Within r²SCAN+rVV10 with HSE06 band edges, Si$_{2}$N$_{2}$O(110) covered by SnO$_{2}$(100) is found to have a valence-band edge of SnO$_{2}$ above that of Si$_{2}$N$_{2}$O of -1.12 eV and a conduction-band edge of SnO$_{2}$ above that of Si$_{2}$N$_{2}$O of -4.91 eV. Within DFT-r2SCAN, intermetallic ZrCu$_{2}$Al$_{5}$ in I4/mmm is found to have a shear modulus of 79 GPa and a modulus of elasticity of 194 GPa. monolayer ZrNBr stacked on monolayer PbI$_{2}$ was studied in r²SCAN+rVV10, where its interlayer adhesion energy equals 10.1 meV/Å², its vdW gap width equals 3.62 Å and its dipole-induced potential step at the interface equals -0.0132 eV. Mg$_{2}$ZnS$_{3}$ (magnesium zinc sulfide) in Cc was studied in HSE06 with spin-orbit coupling where it matters, at 300 K, where its conduction-band DOS effective mass from HSE06 equals 0.25 m₀.